Compound	Symmetry	Method	Result
HfNiSi	Pnma	r2SCAN	shear modulus G 115 GPa; modulus of elasticity 286 GPa
Ti2NbO	P21	r2SCAN+rVV10	net spin moment 0.00 μB per atom
MgZnAsI	R-3m	r2SCAN	density 4.80 g cm⁻³; ΔE vs. competing phases 7 meV per atom; atomisation energy per atom 2.55 eV/atom
CsCuTe2SeS	P212121	HSE06	calculated Eg 1.42 eV